First-principles data

B1WC gives CsF6Os (No. 166) a calculated band gap of 3.18 eV.
PBEsol gives HfZn3Zr4 (No. 123) a resistivity at 300 K of 45.4 μΩ cm.
HSE06 predicts that Al2BeSeTe3 (No. 1) has a formation energy of -0.64 eV per atom.
PET-OMAD-S (machine-learned potential) gives AuMg2Rh (No. 123) a volume of 15.6 Å³ per atom.